Simulation summary

| compound | system | theory | remark | harmonic O-H stretch wavenumber [cm-1] | O-H bond length [Å] | Bader charge of H [e] |
|---|---|---|---|---|---|---|
| H_i in a melt-quenched a-InGaZnO<sub>4</sub> model, dT/dt = -270 K/ps during the quench | q = +1, H attached to an O that binds Zn at 2.08 Å, Zn at 2.11 Å and In at 2.19 Å, with the second-nearest O 2.21 Å from H | r2SCAN | a learned potential made the glass; this method's wavenumbers just missed their lab check | 3581 | 0.975 | 0.60 |
| H interstitial in amorphous In-Ga-O (In:Ga = 1:5) | q = -1, H attached to an O that binds Ga at 1.99 Å, Ga at 2.18 Å and In at 2.25 Å, with the second-nearest O 2.29 Å from H | r2SCAN | a learned potential made the glass; this method's wavenumbers just missed their lab check | 3730 | 0.967 | 0.57 |
| H interstitial in amorphous In-Ga-O (In:Ga = 2:1) | in charge state -1, bonded as H–O(Ga)(In)2 with O–Ga 2.02 Å and O–In 2.14, 2.48 Å, next O 1.98 Å from H | r2SCAN | a learned potential made the glass; this method's wavenumbers just missed their lab check | 3501 | 0.977 | 0.60 |
| a-Ga<sub>2</sub>O<sub>3</sub>:H_i | charge state -1, H forms a hydroxyl on an O with three Ga neighbours (1.97, 2.14, 2.16 Å), nearest other O 1.58 Å from H | r2SCAN | a learned potential made the glass; this method's wavenumbers just missed their lab check | 2983 | 1.001 | 0.64 |
| interstitial H in amorphous In-Ga-Zn-O with an In:Ga:Zn atomic ratio of 3:1:2 | in charge state +1, bonded as H–O(Zn)(In)2 with O–Zn 2.14 Å and O–In 2.15, 2.56 Å, next O 1.79 Å from H | r2SCAN | a learned potential made the glass; this method's wavenumbers just missed their lab check | 3448 | 0.979 | 0.59 |
| interstitial H in amorphous In-Ga-Zn oxide (In:Ga:Zn = 4:2:3) | charge -1, as a hydroxyl whose O is bonded to Zn at 2.12 Å, Zn at 2.13 Å, In at 2.28 Å, with the next O 2.37 Å from H | r2SCAN | a learned potential made the glass; this method's wavenumbers just missed their lab check | 3715 | 0.967 | 0.55 |
| interstitial H in amorphous In-Ga-Zn-O with an In:Ga:Zn atomic ratio of 5:1:3 | charge state +1, H forms a hydroxyl on an O with three In neighbours (2.16, 2.17, 2.38 Å), nearest other O 1.64 Å from H | r2SCAN | a learned potential made the glass; this method's wavenumbers just missed their lab check | 2953 | 1.003 | 0.63 |
| interstitial H in amorphous In-Ga-Zn oxide (In:Ga:Zn = 10:1:1) | charge -1, as a hydroxyl whose O is bonded to In at 2.19 Å, In at 2.29 Å, In at 2.33 Å, with the next O 2.38 Å from H | r2SCAN | a learned potential made the glass; this method's wavenumbers just missed their lab check | 3675 | 0.970 | 0.60 |
| H interstitial in amorphous In-Zn-O (In:Zn = 1:3) | charge state +1, H forms a hydroxyl on an O with three Zn neighbours (1.99, 2.01, 2.02 Å), nearest other O 1.72 Å from H | r2SCAN | a learned potential made the glass; this method's wavenumbers just missed their lab check | 3126 | 0.995 | 0.62 |
| interstitial H in amorphous In-Ga-Zn-O with an In:Ga:Zn atomic ratio of 1:1:4 | q = -1, H attached to an O that binds Zn at 2.02 Å, Zn at 2.14 Å and In at 2.16 Å, with the second-nearest O 1.85 Å from H | r2SCAN | a learned potential made the glass; this method's wavenumbers just missed their lab check | 3340 | 0.984 | 0.60 |
| interstitial H in amorphous In-Sn-Zn-O with an In:Sn:Zn atomic ratio of 3:1:2 | +1 charge state, hydroxyl O coordinated to Sn (2.10 Å), In (2.18 Å) and Zn (2.28 Å), H 1.62 Å from its second-nearest O | r2SCAN | a learned potential made the glass; this method's wavenumbers just missed their lab check | 3089 | 0.993 | 0.60 |
| interstitial H in amorphous In-Zn oxide (In:Zn = 1:2) | charge -1, as a hydroxyl whose O is bonded to Zn at 2.04 Å, Zn at 2.06 Å, Zn at 2.10 Å, with the next O 2.38 Å from H | r2SCAN | a learned potential made the glass; this method's wavenumbers just missed their lab check | 3650 | 0.970 | 0.56 |
| interstitial H in amorphous In-Ga oxide (In:Ga = 3:1) | charge +1, as a hydroxyl whose O is bonded to In at 2.24 Å, In at 2.28 Å, In at 2.33 Å, with the next O 1.6 Å from H | r2SCAN | a learned potential made the glass; this method's wavenumbers just missed their lab check | 2922 | 1.004 | 0.62 |
| interstitial H in amorphous In-Ga-Zn oxide (In:Ga:Zn = 1:3:6) | charge +1, as a hydroxyl whose O is bonded to Zn at 2.02 Å, Zn at 2.08 Å, In at 2.46 Å, with the next O 1.76 Å from H | r2SCAN | a learned potential made the glass; this method's wavenumbers just missed their lab check | 3265 | 0.989 | 0.59 |
| interstitial H in amorphous In-Ga-Zn-O with an In:Ga:Zn atomic ratio of 2:1:2 | q = -1, H attached to an O that binds In at 2.12 Å, In at 2.20 Å and Zn at 2.27 Å, with the second-nearest O 1.73 Å from H | r2SCAN | a learned potential made the glass; this method's wavenumbers just missed their lab check | 3255 | 0.987 | 0.62 |
| interstitial H in amorphous In-Ga-Zn-O with an In:Ga:Zn atomic ratio of 5:1:6 | q = -1, hydroxyl, r(O–Zn) = 2.03 Å, r(O–In) = 2.16 Å, r(H···O) = 2.09 Å for the next-nearest O | r2SCAN | a learned potential made the glass; this method's wavenumbers just missed their lab check | 3660 | 0.968 | 0.55 |
| interstitial H in amorphous In-Zn oxide (In:Zn = 1:1) | charge +1, as a hydroxyl whose O is bonded to Zn at 1.97 Å, Zn at 2.06 Å, Zn at 2.46 Å, with the next O 1.47 Å from H | r2SCAN | a learned potential made the glass; this method's wavenumbers just missed their lab check | 2534 | 1.024 | 0.61 |
| interstitial H in amorphous In-Ga-Zn-O with an In:Ga:Zn atomic ratio of 2:3:1 | q = +1, hydroxyl, r(O–Ga) = 1.90 Å, r(O–In) = 2.09 Å, r(H···O) = 1.67 Å for the next-nearest O | r2SCAN | a learned potential made the glass; this method's wavenumbers just missed their lab check | 3276 | 0.983 | 0.63 |
| interstitial H in amorphous In-Ga-Zn-O with an In:Ga:Zn atomic ratio of 1:4:1 | -1 charge state, hydroxyl O coordinated to Ga (1.93 Å), Zn (1.99 Å) and In (2.45 Å), H 1.68 Å from its second-nearest O | r2SCAN | a learned potential made the glass; this method's wavenumbers just missed their lab check | 3057 | 0.999 | 0.62 |
| H interstitial in amorphous Ga-Zn-O (Ga:Zn = 5:1) | charge state +1, H forms a hydroxyl on an O with three Ga neighbours (2.08, 2.10, 2.14 Å), nearest other O 2.28 Å from H | r2SCAN | a learned potential made the glass; this method's wavenumbers just missed their lab check | 3665 | 0.970 | 0.59 |
| a-In<sub>2</sub>O<sub>3</sub>:H_i | charge state -1, H forms a hydroxyl on an O with three In neighbours (2.24, 2.31, 2.44 Å), nearest other O 2.46 Å from H | r2SCAN | a learned potential made the glass; this method's wavenumbers just missed their lab check | 3638 | 0.972 | 0.57 |
| H interstitial in amorphous In-Ga-O (In:Ga = 1:2) | q = -1, H attached to an O that binds Ga at 1.94 Å, Ga at 2.04 Å and In at 2.46 Å, with the second-nearest O 2.06 Å from H | r2SCAN | a learned potential made the glass; this method's wavenumbers just missed their lab check | 3463 | 0.982 | 0.64 |
| interstitial H in amorphous In-Ga-Zn-O with an In:Ga:Zn atomic ratio of 2:1:1 | charge state -1, H forms a hydroxyl on an O with three In neighbours (2.19, 2.28, 2.47 Å), nearest other O 2.27 Å from H | r2SCAN | a learned potential made the glass; this method's wavenumbers just missed their lab check | 3613 | 0.974 | 0.59 |
| interstitial H in amorphous In-Ga-Zn-O with an In:Ga:Zn atomic ratio of 1:2:1 | q = +1, H attached to an O that binds In at 2.17 Å, In at 2.26 Å and Zn at 2.26 Å, with the second-nearest O 2.4 Å from H | r2SCAN | a learned potential made the glass; this method's wavenumbers just missed their lab check | 3648 | 0.971 | 0.58 |